{"formula": "Ac2BrClO2", "sg": "#99", "case": "point defect S_Cl, on 1 of 4 sublattice sites", "xc": "DFT-r2SCAN", "M_tot per cell [μB]": 1}
{"formula": "wurtzite GaN", "case": "point defect Si_N, on 1 of 18 sublattice sites", "xc": "DFT-PBEsol", "remark": "doubtful: the moment doesn't fit the electron count, so bands are partly filled on this k-mesh", "M_tot per cell [μB]": 0.755, "maximum spin magnetic moment on a single atom [μB]": 0.226}
{"formula": "MgO2Zn", "sg": "#59", "case": "point defect N_O (next to 2 Mg and 4 Zn), (010)-oriented, in-plane biaxial strain of -2%, 1 of 16 sites doped", "xc": "DFT-PBEsol", "M_tot per cell [μB]": 0.999, "maximum spin magnetic moment on a single atom [μB]": 0.296}
{"formula": "GeO6Sc2Zn", "sg": "#146", "case": "point defect F_O (4-fold site), F doping level: 4.17%", "xc": "DFT-PBE", "M_tot per cell [μB]": 1, "maximum spin magnetic moment on a single atom [μB]": 0.135}